Computed values

Calculations on a Ga atom (bonded to 4 O; 3.11 Å from the defect) at an O vacancy holding one H (charge -1; as H on metal; the missing O was bonded to 2 Ga and 1 Zn; nearest metals Ga at 1.6 Å, Zn at 1.8 Å, Ga at 3.1 Å, Zn at 3.4 Å and Ga at 3.5 Å) in amorphous gallium-zinc oxide (2:1 Ga:Zn) with LAK on r2SCAN geometries (remark: such values missed their lab check; a learned potential made the glass; metals trap two of the electrons) yield a ⁷¹Ga quadrupolar coupling constant C_Q of 17.9 MHz.
Calculations on a Ga atom (bonded to 4 O; 2.53 Å from the defect) at interstitial H (charge -1; as H on metal; nearest metals Ga at 1.5 Å, Ga at 2.5 Å, Ga at 2.7 Å, In at 2.9 Å and In at 3.2 Å) in amorphous In-Ga-Zn-O (In:Ga:Zn = 2:3:1) with HSE06 on r2SCAN geometries (remark: such values missed their lab check; a learned potential made the glass; usually not the lowest form at this charge) yield a ⁷¹Ga quadrupolar coupling constant C_Q of -23.5 MHz.
With HSE06 on r2SCAN geometries, we obtain for a Ga atom (bonded to 5 O; 3.72 Å from the defect) at interstitial H (charge +1; as a hydroxyl; nearest metals Ga at 2.5 Å, In at 2.6 Å, In at 2.8 Å, In at 3.1 Å and In at 3.3 Å) in amorphous In-Ga-Zn-O (In:Ga:Zn = 3:2:1) (remark: such values missed their lab check; a learned potential made the glass) a ⁷¹Ga quadrupolar coupling constant C_Q of 18.5 MHz.
Calculations on a Ga atom (bonded to 4 O; 2.98 Å from the defect) at interstitial H (charge -1; as H on metal; nearest metals In at 1.7 Å, In at 2.3 Å, Ga at 3.0 Å, In at 3.1 Å and Ga at 3.1 Å) in amorphous In-Ga oxide (In:Ga = 1:2) with r2SCAN meta-GGA (remark: such values missed their lab check; a learned potential made the glass; usually not the lowest form at this charge) yield a ⁷¹Ga quadrupolar coupling constant C_Q of -23.1 MHz and an asymmetry parameter of the nuclear quadrupole interaction of 0.35.